Simulation summary

Formula  Symmetry  Case  Theory  Remark  ΔH_f [eV atom⁻¹]
Cs3Pr2PmS6  C2/m  -  r²SCAN+rVV10  -  -2.13
Ba2Zn2F9  Pnma  -  DFT (r2SCAN)  -  -3.17
Ti2Te3  R-3  -  r²SCAN+rVV10  -  -0.87
ZnSe0.071O0.929  P6_3mc  random substitutional alloy  DFT (r2SCAN)  -  -1.54
La3Ni3RhGe4  Immm  random substitutional alloy  DFT (r2SCAN)  -  -0.79
Ti2Al0.25Ga0.75C  P6_3/mmc  random substitutional alloy  DFT (r2SCAN)  -  -0.83
CuGePSe  R3m  -  DFT (r2SCAN)  -  -0.20
Sc0.375Lu0.625VO4  I4_1/amd  random substitutional alloy  DFT (r2SCAN)  -  -3.20
FeInO2Cl2  Pmm2  -  r²SCAN+U+rVV10  -  -1.52
Ca2CoSi  Fmm2  -  r²SCAN+rVV10  -  -0.26
Sr2Bi2Ti2OF2  I4/mmm  -  DFT (r2SCAN)  -  -2.36
Pd1.5Ni1.5B  Pnma  random substitutional alloy  DFT (r2SCAN)  -  -0.17
monoclinic wolframite ScNbO4  -  -  DFT (r2SCAN)  -  -3.36
GdGa0.75Sc0.25O3  Pnma  random alloy  DFT (r2SCAN)  -  -3.15
BiAuS2  Pm  -  r²SCAN+rVV10  -  -0.22
Cu0.746Ir0.254  Fm-3m  random substitutional alloy  DFT (r2SCAN)  -  0.07
V0.5Mo0.5B  Cmcm  random substitutional alloy  DFT (r2SCAN)  -  -0.72
Ta5Si2.25Ga0.75  I4/mcm  random alloy  DFT (r2SCAN)  -  -0.61
LaBi0.767Te0.233  Fm-3m  random substitutional alloy  r²SCAN+rVV10  -  -1.45
MoSeS  P6_3/mmc  random substitutional alloy  r²SCAN+rVV10  -  -0.87
Ga0.622In0.378As  F-43m  random substitutional alloy  r²SCAN+rVV10  -  -0.39
RhGa0.5In0.5  Pm-3m  random substitutional alloy  DFT (r2SCAN)  The cell didn't keep the structure that is given, since it was strained by 4%, so its values are those of a distorted form  -0.58
Gd1.167Y1.833GaO6  Cmc21  random alloy  DFT (r2SCAN)  -  -3.41
PbSe0.371Te0.629  Fm-3m  random substitutional alloy  r²SCAN+rVV10  -  -0.54